formula	case	functional	remark	result
Sc substituted for one N atom 2.1 Å below the TiN(100) surface	Sc displaced from the lattice site after relaxation	rev-vdW-DF2	this method missed its lab check on pure metals; run without spin, though it may be magnetic; metastable, as a structure with a displaced host atom lies over 1 eV lower	Sc-for-N substitution energy vs. solid Sc (Sc source) and NH$_{3}$(g) less 3/2 H$_{2}$ (N sink) 10.19 eV; segregation energy relative to the equivalent site 4.3 Å below the surface (negative if this site is favored) 0.36 eV
single Ir-for-Al substitution 4.2 Å under the mixed Al–Ru termination of RuAl(110)	-	rev-vdW-DF2	this method missed its lab check on pure metals	substitution energy of Ir for Al relative to bulk Ir and bulk Al 2.06 eV
single Pd-for-Ta substitution 0.6 Å deep in the N-terminated ε-TaN(10$\bar{1}$1) slab	-	r2SCAN+rVV10 on rescaled rev-vdW-DF2 geometries	the same calculation in rev-vdW-DF2 missed its lab check on pure metals	substitution energy of Pd for Ta relative to bulk Pd and bulk Ta 1.70 eV
Al-terminated NiAl(100) surface with one Al atom at 5.7 Å depth replaced by Ga	-	BEEF-vdW on rescaled rev-vdW-DF2 geometries	the same calculation in rev-vdW-DF2 missed its lab check on pure metals; the clean slab may be magnetic	Ga-on-Al defect formation energy E$_{f}$ (chemical potentials: gas-phase GaH$_{3}$ − 3/2 H$_{2}$ for Ga, elemental solid for Al) -0.73 eV